Formula; Space group; Functional; Result
Ag3Au8Sr3; Immm; r2SCAN; average imaginary part of the interband relative permittivity (800–2500 nm) 36
sillenite-type Bi12O20V; -; r²SCAN+U; "modulus of rigidity 28.7 GPa; modulus of elasticity 72.7 GPa; Poisson's ratio 0.27; mass density 8.86 g/cm3; bulk modulus −V(∂P/∂V) 52.3 GPa; universal anisotropic index 0.17"
CsS4TlW; P21/m; r²SCAN+rVV10; "Vzz(Cs) 2.01 ×10²¹ V/m²; EFG asymmetry (Cs) 0.19; abs(CQ) for Cs 0.167 MHz; frequency of the uppermost Cs NQR line 0.036 MHz; Vzz(Tl) 12.5 ×10²¹ V/m²; EFG asymmetry (Tl) 0.45"
InSiTe; R-3m; r²SCAN+rVV10; "average Bader volume of In 24.2 Å^3; average Bader volume of Si 24.4 Å^3; average Bader volume of Te 40.8 Å^3"
Ag2AlZn3; C2/c; r2SCAN; "ωp 7.12 eV; root-mean-square Fermi velocity 11.0 ×10⁵ m/s; electrical resistivity times electron MFP 11.3 ×10⁻¹⁶ Ω m²; lowest free-carrier plasma energy 6.66 eV; Drude plasma energy (maximum over directions) 7.80 eV; resistivity scaling figure of merit ρλ for the best axis 9.41 ×10⁻¹⁶ Ω m²"
P2S6Sc; R3; r²SCAN+rVV10; "number of electrons in occupied 3d states per Sc atom 1.6; number of electrons in occupied 3p states per P atom 2.9; number of electrons in occupied 3p states per S atom 4.5; S 3p-band center vs. EF (occupied states) -2.11 eV"
Al2MgY4Zn; R-3m; r2SCAN; "lightness (L*) 80; CIELAB red-green coordinate a* 2; CIE 1976 b* coordinate 0.00; C* (CIELAB color) 2"
La2PtZn2; C2/m; r2SCAN; "small-sphere absorption in water over the 400–700 nm range 28 μm²/μm³; small-sphere absorption in water over the 700–1350 nm range 4.7 μm²/μm³"